Calculated properties

r²SCAN predicts that Zn2InVO6 (C2/c) has a magnitude of C_Q(In) of 489 MHz, an In NQR frequency ν_NQR (highest line) of 78.1 MHz, a principal EFG component V_zz at the V site of 3.80 ×10²¹ V/m², an asymmetry parameter of the electric field gradient at V of 0.00, a magnitude of C_Q(V) of 4.78 MHz and a V NQR frequency ν_NQR (highest line) of 1.02 MHz.